| crystal | space group | theory | alloy formation enthalpy from the R3m parent compounds Sn$_{2}$Si$_{3}$ and Sn$_{2}$Ge$_{3}$ [meV/atom] |
|---|---|---|---|
| Sn$_{2}$Si$_{2}$Ge | No. 160 | HSE06 | 12.16 |